CH₂ on Cl/Ir(111) at an Cl precoverage of 7.8 atoms/nm², A = 1.03 nm² / r2SCAN+rVV10//rev-vdW-DF2 (remark: the same calculation in rev-vdW-DF2 missed its lab check on clean surfaces; the layer rearranges into a higher form than its reference, and a lower one may exist; an adsorbed state may be short-lived; the search may have missed a lower arrangement of the layer) / change in adsorbate binding energy from the clean surface (positive = weakened, negative = strengthened): 0.83 eV